Calculated properties

r²SCAN ΔSCF on r²SCAN+rVV10 geometries run on amorphous InGaZnO4 with 6.9 OH per nm², Ga atom (bonded to 3 C, and to O of the surface) of intact adsorbed GaEt3, coverage 0.86 per nm² (remark: its lab check passed, but had no case like this; one small patch, and a learned potential made the glass; the surface is metastable, as it has a lower form) finished: XPS chemical shift of Ga 2p3/2 from the substrate component = -0.91 eV, Ga 2p3/2 initial-state shift vs. the substrate line = -0.81 eV, final-state (screening) contribution to the Ga 2p3/2 binding energy shift from the substrate line = -0.10 eV